Simulation summary

Q: What does r²SCAN+rVV10 give for one N2 molecule in amorphous HfSiO4 (remark: not checked against measurements; a learned potential made the glass)?
A: The solution energy at the most stable site (relative to the free gas, negative if bound, median of 5 cells) is -0.34 eV and the ZPE-corrected solution energy at the most stable site (relative to the free gas, negative if bound, median of 5 cells) is -0.31 eV.

Task: estimate the PW6B95-D3(BJ)//ωB97X-D3(BJ) result for the gas-phase silylation Ru(C2H5)Cp(CO)2 + SiH4 → Ru(C2H5)(SiH3)(CO)2 + CpH (remark: not checked against measurements).
Answer: 298 K activation enthalpy for the singlet channel measured from the separated-reactant asymptote 178.6 kJ/mol

Task: estimate the r²SCAN on r²SCAN+rVV10 geometries result for a free-standing (001) film of 6 cation layers cut from tetragonal (P42/nmc) Hf0.5Zr0.5O2 (indexed on a 3.6 × 3.6 × 5.2 Å cell, Hf and Zr in alternate planes, with 1 × (O added as a peroxide) on each face per 26 Å² cell) (remark: not checked against measurements).
Answer: surface energy γ (mean of both faces, relative to the crystal and free O2 at 0 K) 1.5 J/m², relative energy ΔE taking the bulk m-phase (P21/c) and isolated O2 at 0 K as zero 504.4 meV per cation, polymorph energy of the bulk from which the slab was cut, measured from the monoclinic (P21/c) bulk 113.7 meV per cation, energy to add oxygen from O2 to the adsorbate-free film as peroxide, per added atom (negative if downhill) 0.062 eV and magnitude of the vacuum-level offset between the two faces 0.00 eV

Q: What does ωB97M-V//PBE0-D3(BJ) give for the gas-phase reaction InH2(NHtBu) → InH2(NH2) + Me2C=CH2 (remark: not checked against measurements)?
A: The ΔH‡ (298 K), one step is 286.1 kJ/mol, the single-step barrier height in Gibbs free energy at 298 K and 1 bar is 283 kJ/mol, the single-step barrier height in Gibbs free energy at 500 K and 1 bar is 282 kJ/mol and the single-step barrier height in Gibbs free energy at 700 K and 1 bar is 280 kJ/mol.

Task: estimate the HSE06-D3(BJ)//r²SCAN+rVV10 result for the reaction O-H* + GeCl4 → O-GeCl3* + HCl on a-Al2O3 (7.2 OH/nm²) (1.11 nm² cell) (remark: r2SCAN+rVV10 missed its lab check on barriers; one patch of a glass that a learned potential made; the slab has a lower form).
Answer: transition-state energy relative to the separated reactants -0.69 eV

Task: estimate the LAK on r²SCAN geometries result for a Ga atom (neighbours O at 1.85, 1.85 and 1.89 Å; nearest metal Ga at 2.82 Å; 1.41 Å from the defect) with the most spin in its sphere at an O vacancy holding one H (charge 0; as H on metal; the missing O was bonded to 3 Ga; nearest metals Ga at 1.4 Å, Ga at 1.8 Å, Ga at 2.6 Å, Ga at 3.4 Å and Ga at 3.5 Å) in glassy Ga2O3 (remark: not checked against measurements; a learned potential made the glass; the isotropic part lacks core polarization; this form is never the stable one in HSE06).
Answer: isotropic hyperfine parameter for ⁶⁹Ga 2206 MHz, ⁶⁹Ga principal HFCC (smallest in magnitude) 2131 MHz, ⁶⁹Ga hyperfine principal value (intermediate in magnitude) 2137 MHz and ⁶⁹Ga hyperfine coupling A_zz (largest-magnitude principal value) 2351 MHz

Task: estimate the r²SCAN result for a Ga atom (bonded to 4 O; 3.40 Å from the defect) at interstitial H (charge -1; as H on metal; nearest metals Ga at 1.7 Å, Zn at 1.7 Å, Ga at 3.0 Å, In at 3.3 Å and Ga at 3.4 Å) in glassy InGaZnO4 (remark: not checked against measurements; a learned potential made the glass; the structure isn't a minimum in HSE06; usually not the lowest form at this charge; without the cell's charged background, about 0.2 eV higher per unit of positive charge; with the core hole its sign may differ).
Answer: ΔE_B(Ga 1s, initial state) with respect to the pristine-film Ga average -0.02 eV and initial-state chemical shift of the Ga 1s XPS binding energy from the same atom's defect-free value 0.12 eV

Task: estimate the harmonic transition-state theory on RPBE//rev-vdW-DF2 result for SiHCl2* → SiCl2* + H* on Ni/Si-terminated NiSi(111).
Answer: log10 of the rate constant of the forward reaction in s⁻¹ at 200 °C 8.3, log10 of the rate constant of the forward reaction in s⁻¹ at 300 °C 9.0, log10 of the rate constant of the forward reaction in s⁻¹ at 400 °C 9.6 and 300 °C reverse rate constant per site at unit coverages, log10(k/s⁻¹) 4.6

Task: estimate the r²SCAN-D4//ωB97X-D3(BJ) result for the gas-phase dissociative electron attachment e⁻ + PtBr2(CO)2 → PtBr(CO)2 + Br⁻ (remark: not checked against measurements).
Answer: minimum energy thermochemically required for the reaction at 0 K -0.44 eV

Task: estimate the B3LYP-D4/C-PCM with no outer waters result for [FeF(OH)(H2O)4] in water (octahedral, quintet).
Answer: internuclear distance of the Fe–F bond 1.948 Å, Fe–OH bond length 1.967 Å, shortest iron–water bond length 2.285 Å and length of the longest iron–water bond 2.316 Å

Task: estimate the r²SCAN+rVV10 result for zinc blende ZnO with Mg on 50% of the cation sites (stress-free, one quasi-random Zn24Mg24O48 cell).
Answer: cell volume per cation 23.45 Å^3

Q: What does ωB97M-V//r²SCAN+rVV10 give for Ta(NtBu)(NEt2)3 adsorbed on Si(100)-(2×1), with one OH and one H on each dimer, and every OH on the same side of the row (coverage 0.42 per nm², intact) (remark: not checked against measurements; at best metastable, as a reacted form is lower in r2SCAN+rVV10)?
A: The E_ad (negative values indicate attraction to the surface) is -1.17 eV.

Q: What does r²SCAN with HSE06 band edges give for Si-site Fe in beta-silicon nitride (P6_3/m, #176) (remark: less sure for a partly filled d or f shell; the host's gap may be too narrow; this method missed its lab check)?
A: The (1+/0) charge transition level above the VBM is 0.50 eV, the (1+/0) charge transition level below the CBM is 5.27 eV, the (0/1−) charge transition level above the VBM is 1.23 eV, the (0/1−) charge transition level below the CBM is 4.54 eV, the (1−/2−) charge transition level above the VBM is 4.04 eV and the (1−/2−) charge transition level below the CBM is 1.72 eV.

Q: What does rev-vdW-DF2 give for a cubic PdAl(2 0 1) slab (P2_13, #198) (outer planes as cut: Pd/Al/Al/Al at depths of 0.0/0.2/0.5/0.9 Å) (remark: not checked against measurements)?
A: The WF is 4.3 eV.

Task: estimate the r²SCAN+rVV10 result for a Pca2_1 HfO2 (101) slab in vacuum (8 cation layers) (polar axis c, at -1.5% biaxial strain, with 1 × (OH⁻ added on the positive face and H⁺ added on the negative face) per 35 Å² cell) (remark: not checked against measurements; sensitive to the arrangement of H).
Answer: vacuum level difference between the polar faces (positive minus negative) 0.12 eV

Task: estimate the PBEsol ΔSCF on HSE06 geometries result for a Ga atom (bonded to 3 O at 1.83 to 1.92 Å and 1 N at 1.91 Å; bonded to the added N; 0.5 Å into the amorphous InGaZn4O7 from the interface) at an O vacancy with added NH (charge 0; 1.2 Å into the amorphous InGaZn4O7 from the interface) in a stack of amorphous HfO2 on amorphous InGaZn4O7 (remark: atoms' shifts narrowly missed their lab check; one small model of the interface).
Answer: Ga 2p core-level shift with respect to the mean binding energy in the interior of a-InGaZn4O7 without the defect -0.31 eV, initial-state component of the Ga 2p binding-energy shift, referenced to the average peak position inside the pristine a-InGaZn4O7 -0.17 eV and Ga 2p final-state shift, referenced to the mean peak position in the interior of the pristine amorphous InGaZn4O7 -0.14 eV

Q: What does CCSD(T)//ωB97X-D3(BJ) give for the gas-phase DEA reaction SiF2Br + e⁻ → SiF2 + Br⁻ (remark: not checked against measurements)?
A: The minimum energy thermochemically required for the reaction at 0 K is -1.41 eV.

Q: What does r²SCAN on r²SCAN+rVV10 geometries give for a C atom (in CH3O; bonded to 3 H and O) of reacted Ge(OMe)4 (split into C3H9GeO3 (on Cu) and CH3O (on Cu)) on bare Cu(111) (coverage 1.14 per nm²) (remark: other products may be lower)?
A: The Bader effective charge of carbon in the ground state is 0.45 e, the net Bader charge of the core-ionized carbon atom, core-hole charge included is -0.60 e and the Bader electrons gained by the adsorbate upon core-hole creation (overestimates the charge transfer) is 0.54.

Task: estimate the rev-vdW-DF2 result for CHOH* dissociation to HCO* + H* at the (10-11) surface of ruthenium (remark: this method missed its lab check).
Answer: activation energy from the adsorbed reactant 0.63 eV

Q: What does r²SCAN give for a pair made of Si-site P and a C-on-Si antisite defect in 4H-silicon carbide (P6_3mc, #186) (4H polytype, charge +1, C1 symmetry, local vibrational mode: the 4th highest of 7, mostly of atoms other than the defect's C and P, in a phonon gap) (remark: its lab check passed, but had no case like this)?
A: The ¹²C→¹³C isotope shift of the harmonic frequency for the defect's C atom is -2.0 cm^-1.

Q: What does r²SCAN+rVV10 give for single K atom on freestanding monolayer 1H-MoSe2 with an O_Se substitutional defect in the upper face (where it lands from above, in a periodic sheet of 81 atoms) (remark: the spin state depends on the k-mesh)?
A: The HOMO level, with the atom-side vacuum level as zero is -3.54 eV and the lowest unoccupied level relative to vacuum on the atom side is -3.45 eV.

Q: What does r²SCAN+rVV10 give for one Cd atom on free-standing pristine monolayer 1T-SnS2 (where it lands) (remark: this method missed its lab check)?
A: The out-of-plane distance from the centre plane of the sheet is 3.13 Å.

Q: What does HSE give for Ga-site Ti in gallium nitride (remark: this method missed its lab check on levels)?
A: The zero-phonon energy for hole capture at a centre of charge 0 is 2.99 eV, the relaxation energy E_rel (hole capture, initial charge 0) is 0.67 eV, the average phonon energy for hole capture in charge state 0 is 81 meV, the lower bound on the HR factor for hole capture at charge 0 is 8.3, the classical barrier for nonradiative hole capture in charge state 0 is 2.02 eV and the emission peak energy for radiative hole capture in charge state 0 is 2.33 eV.

Q: What does LDA + Kubo-Greenwood on PBEsol geometries give for amorphous CoSi (melt-quenched, atoms at rest) (remark: the same calculation in r2SCAN missed its lab check on glasses; the true value may be far higher, owing to localization; a learned potential made the glass)?
A: The ρ_0 is 275 micro-ohm cm.

Task: estimate the r²SCAN result for a Ga atom (bonded to 5 O; 2.27 Å from the defect) at interstitial H (charge +1; as a hydroxyl; nearest metals Ga at 2.3 Å, Ga at 2.4 Å, Ga at 2.5 Å, In at 3.1 Å and In at 3.2 Å) in amorphous InGaO_x (In/Ga = 1/5) (remark: such values missed their lab check; a learned potential made the glass).
Answer: C_Q (e²qQ/h) of ⁷¹Ga -27.3 MHz and asymmetry parameter η of the electric field gradient tensor 0.18

Q: What does B2GP-PLYP-D3(BJ)//ωB97X-D3(BJ) give for the gas-phase dissociative electron attachment e⁻ + CHFI → CHI + F⁻ (remark: not checked against measurements; a ground state's spin is unsure)?
A: The minimum energy thermochemically required for the reaction at 0 K is 1.50 eV.

Q: What does r²SCAN+rVV10 give for the reaction [C6H5N]H* + Mo(NtBu)2(NMe2)2 → [C6H5N]Mo(NtBu)2(NMe2)* + HNMe2 (Mo(NtBu)2(NMe2)2 = bis(tert-butylimido)bis(dimethylamido)molybdenum) at a full inhibitor layer of aniline (bound by aniline → C6H6N* + ½ H2; 4.5 per nm²), less one molecule per cell, on bare TiN(100) (1.78 nm² cell) (remark: not checked against measurements; an unconfirmed saddle)?
A: The transition-state energy relative to the separated reactants is 0.78 eV and the barrier height measured from the adsorbed state is 1.52 eV.

Q: What does CCSD(T)//ωB97X-D3(BJ) give for the appearance of F⁺ from gaseous IrOF4 under electron impact (co-products: IrOF3 + 2 e⁻) (remark: not checked against measurements; some of this molecule's thresholds have a large triples correction)?
A: The minimum energy thermochemically required for the reaction at 0 K is 19.75 eV.

Q: What does optB88-vdW//rev-vdW-DF2 give for Al(C2H5)* → Al* + C2H5* on the Al/Sc-terminated Al3Sc(111) surface (remark: this method puts whole depositions too far uphill)?
A: The reaction energy with each species adsorbed separately is 0.25 eV.

Task: estimate the r²SCAN+rVV10 result for the reaction Si-N + H2O → Si-OH + H-N of one molecule with one Si-N bond in Hf2Si2O5N2 with an amorphous structure (at one 1.69 Å bond picked for a low transition state, with the attacked Si bonded to 3 O and 1 N, and the leaving N to 1 Si and 3 Hf at angles of 95°, 97° and 138° to the bond, in the product) (remark: a learned potential made the glass; other bonds change too; the attacked bond doesn't fully break).
Answer: r(Si_attacked–N_leaving) 1.76 Å, distance of the molecule's oxygen atom from the attacked silicon atom 1.78 Å, d(O_molecule–H_transferred) 2.42 Å and interatomic distance between the departing N and the migrating H 1.04 Å

Task: estimate the LAK on r²SCAN geometries result for an In atom (bonded to 6 O at 2.13 to 2.40 Å) in amorphous InZnO_x (In/Zn = 1/2) (defect-free, quenched sample 1) (remark: such values missed their lab check, which had only other elements; a learned potential made the glass; the sign means little, as η is near 1).
Answer: ¹¹⁵In C_Q -146 MHz

Q: What does r²SCAN+rVV10 give for t-Hf0.5Zr0.5O2:Er (P42/nmc) with 6.25% Er on the cation sublattice and 1.56% charge-compensating V_O on the O sublattice (clamped to the polar phase's (111) plane at -2% biaxial strain, in its own lowest orientation, one quasi-random Hf15Zr15Er2O63 cell) (remark: the tetragonal cell is distorted, and is tetragonal only on average)?
A: The effective number of nearest neighbors of Er is 7.6, the mean bond distance of Er to its bonded neighbours is 2.304 Å, the effective number of nearest neighbors of Hf is 6.6, the mean bond distance of Hf to its bonded neighbours is 2.125 Å, the effective number of nearest neighbors of Zr is 6.7 and the mean bond distance of Zr to its bonded neighbours is 2.153 Å.